DFT results

monoclinic SrCa2Zr3N6 (strontium calcium zirconium nitride) (No. 12) by MS2 (remark: doubtful: it includes the strain energy of another functional's geometry) → formation energy referenced to the R-3m phases of CaZrN2 and SrZrN2 14.96 meV per atom